Calculated properties

Compound	Case	Theory	Remark	Result
substitutional Ru on W sites at the (112)[1-10] symmetric tilt grain boundary of C11b-WSi2	substitutional at the most open W site, one solute per 0.82 nm²	DFT (r2SCAN)	not checked against measurements	segregation energy relative to a substitutional site in bulk WSi2 (negative = favorable segregation) 0.04 eV
S replacing Si at the coincidence heterointerface of the tetragonal polymorph of WSi2, (110) face, and the N-terminated (111) face of TiN	one solute atom per 0.71 nm², with TiN strained 1.2% and 0.4% to fit a 4:9 surface-cell match at 0.2° rotation	RPBE	not checked against measurements; an idealized interface, with no sites tried inside the TiN	solute binding energy at the most stable site relative to a substitutional site in bulk WSi2, negative if bound -1.60 eV